Computed values

NiTaV2 in #40 by HSE12s (remark: doubtful: it includes the strain energy of another functional's geometry) → ΔH_mix relative to Ta3Ni (Pm-3n) and V3Ni (Pm-3n) 24.66 meV/atom